Calculated properties

formula; symmetry; system; functional; remark; result
TiCu2Ga; #216; -; TM; -; formation energy -0.2 eV per atom
Sr2ZnGa3; #8; -; DFT-PBEsol; -; formation energy -0.5 eV per atom
ScPtCuZn; #216; -; MACE-MPA-0 (machine-learned potential); -; bulk modulus 113 GPa
ordered LaPtI0.25Br0.75; #8; -; rVV10; -; bulk modulus 32 GPa
La4Rh4AgAu; #12; -; HISS; -; calculated band gap 0.0 eV
Ga2Sb; #194; +2.4% uniaxial strain along [0001]; SCAN; -; volume 22 Å³ per atom
Ti2AuC; #194; -; DFT-PBEsol; -; volume 13 Å³ per atom
ordered Hf0.5Ti0.5SiS4; #119; -; DFT-PBEsol; -; volume 20 Å³ per atom
CuAu2In4; #166; -; DFT-PBEsol; without LO-TO splitting; highest zone-center phonon frequency 218 cm⁻¹
Co5Al4Si; P4/mmm; -; DFT-r2SCAN; -; "density of states within about 0.2 eV of the Fermi level 0.326 states/eV per atom; spin polarisation near the Fermi level 55.20 %; largest spin moment on one atom 0.729 μB"
MgCdPb4S2Se4; Cm; -; rSCAN; -; volume 28 Å³ per atom
Sc3Pd2Au; #123; -; DFT-PBEsol; -; formation energy -0.9 eV per atom
Li2KI3; #115; at 4 GPa; DFT-PBEsol; -; "lowest optical phonon at the zone centre (negative if imaginary) 19.13 cm⁻¹; mean electronic relative permittivity 3.728; long-wavelength refractive index (mean over directions) 1.931; birefringence (extraordinary less ordinary index) 0.019"
aluminum vanadate (AlVO4); #216; at 3 GPa; G0W0+BSE; -; "binding energy of the lowest direct exciton 2.831 eV; energy of the lowest bright exciton 4.353 eV; refractive index at 589 nm with excitons 1.598"
Mn2InGe; P4/mmm; -; PET-OMat-S (machine-learned potential); -; bulk modulus 79 GPa
CaZn3SeTeS2; #25; -; HLE16; doubtful; hole mass (harmonic mean over directions) 0.594 m_e